Compound & System & Functional & Remark & Result \\
\hline
α-cristobalite SiO2(101) with 4.9 single silanols per nm² & Si atom (in H5HfO3Si; bonded to 3 H and O) of the adsorbed product of the step Hf-O-H* + SiH3(NiPr2) → Hf-O-SiH3* + HNiPr2 (earlier: HfCl4 binds at O-H and loses Cl as HCl, then H2O replaces the grafted group's Cl with OH, releasing HCl (three times)), coverage 0.61 per nm² & r2SCAN ΔSCF on r2SCAN+rVV10 geometries & not checked against measurements; the product may have lower forms & ΔEB(Si 2p3/2) relative to gaseous SiH3(NiPr2) (reference Si bound to 3 H and N) 0.70 eV; initial-state part of the Si 2p3/2 shift (relative to Si bonded to 3 H and N in gaseous SiH3(NiPr2)) 0.88 eV; final-state (screening) part of the Si 2p3/2 shift (relative to Si bonded to 3 H and N in gaseous SiH3(NiPr2)) -0.18 eV \\
clean (0001) surface of ruthenium & Si atom (in SiH; bonded to H, and to 3 Ru of the surface; one of 2 alike) of reacted Si2H6 (split into H2Si2 (on Ru) and 4 × H (on Ru)), coverage 0.99 per nm² & r2SCAN ΔSCF on r2SCAN+rVV10 geometries & not checked against measurements; other products may be lower & ΔBE(Si 2p3/2) vs. Si bonded to 3 H and Si in Si2H6(g) after adding Φ of the adsorbate-free surface -2.17 eV; ΔBE_initial(Si 2p3/2) vs Si bonded to 3 H and Si in gas-phase Si2H6 (adsorbate-free surface WF added) 1.19 eV; final-state contribution to the Si 2p3/2 core-level shift relative to Si bonded to 3 H and Si in gas-phase Si2H6 after adding the work function of the adsorbate-free surface -3.36 eV \\
a-InGaZnO4 with OH coverage of 6.9 nm⁻² & Si atom (bonded to 3 Cl and Si, and to 2 O of the surface) of intact adsorbed Si2Cl6, coverage 0.86 per nm² & r2SCAN ΔSCF on r2SCAN+rVV10 geometries & not checked against measurements; one small patch, and a learned potential made the glass; the surface is metastable, as it has a lower form; at best metastable, as a reacted form is lower; a bond of the surface opens & Si 2p3/2 XPS chemical shift referenced to the Si atom bonded to Si and 3 Cl in the free Si2Cl6 molecule -1.77 eV; initial-state contribution to the Si 2p3/2 core-level shift relative to Si bonded to 3 Cl and Si in gas-phase Si2Cl6 -0.59 eV; core-hole screening contribution to the Si 2p3/2 binding energy shift with respect to Si bound to 3 Cl and another Si in gaseous Si2Cl6 -1.18 eV \\
amino-functionalized (001) facet of monoclinic-phase HfO2, carrying 3.8 NH2 bridges and 3.8 OH bridges per nm² & Si atom (in C3H9Si; bonded to 3 C, and to N of the surface) of the adsorbed product of the step N-H* + SiMe3(NMe2) → N-SiMe3* + HNMe2, coverage 0.95 per nm² & PBEsol ΔSCF on r2SCAN+rVV10 geometries & not checked against measurements; the surface is metastable, as it has a lower form; the product may have lower forms & Si 2p3/2 core-level shift relative to Si bonded to N and 3 C in gas-phase SiMe3(NMe2) -1.19 eV \\
Si3N4 (amorphous, 4.3 NH2 + 4.3 NH per nm²) & Si atom (bonded to 3 Cl and Si, and to N of the surface) of intact adsorbed Si2Cl6, coverage 0.86 per nm² & r2SCAN ΔSCF on r2SCAN+rVV10 geometries & not checked against measurements; one small patch, and a learned potential made the glass; the surface is metastable, as it has a lower form & Si 2p3/2 XPS chemical shift referenced to the Si atom bonded to Si and 3 Cl in the free Si2Cl6 molecule -2.55 eV; initial-state contribution to the Si 2p3/2 core-level shift relative to Si bonded to 3 Cl and Si in gas-phase Si2Cl6 -1.43 eV; core-hole screening contribution to the Si 2p3/2 binding energy shift with respect to Si bound to 3 Cl and another Si in gaseous Si2Cl6 -1.12 eV \\